First-principles data

Formula	Symmetry	System	Theory	Remark	Magnetic moment [μB/atom]
Ru₄Co	-	(0001)-oriented film, around 11 Å thick, {111} surface in the parent cubic setting, substitutional Ir on the outermost Ru sites	PBEsol+SOC	-	0.19
FeTaNbO6	Cm	-	SCAN+rVV10	-	0.44
Ti₄Ir₂Co	No. 166	-	BEEF-vdW	-	0.11
neodymium oxysulphide	No. 164	-	MS0	-	1.20
PbMn₂I₆	No. 12	two-dimensional (2D) nanosheet, 2 monolayers	rVV10	-	1.11
Fe₅CoPt₄	No. 47	(110) facet, 6.5 Å thick	optB88-vdW	-	1.78
Y2CrMnO6	P21/c	(010) surface, 8.5 Å film	PBEsol	not the ground state	0.70
NpCuPO	P4/nmm	-	r²SCAN+SOC	-	0.73